Calculated properties

Task: estimate the PET-OMAD-S (machine-learned potential) result for Y₂ZrZn₃ (P3̄m1, #164).
Answer: lowest optical phonon frequency at Γ (imaginary shown as negative) 79.51 cm^-1

Task: estimate the PET-OMat-S (machine-learned potential) result for Cu₄MnSe₄ (I4̄2m, #121).
Answer: lowest optical phonon frequency at Γ (imaginary shown as negative) 62.99 cm^-1

Task: estimate the Stillinger-Weber (force field) result for HgZn₄STe₄ (Imm2, #44).
Answer: lowest optical phonon frequency at Γ (imaginary shown as negative) 46.86 cm^-1

Q: What does PET-MAD-S 1.6 (machine-learned potential) give for CsAuH₃ (I4/mmm, #139)?
A: The lowest optical phonon frequency at Γ (imaginary shown as negative) is 42.69 cm^-1.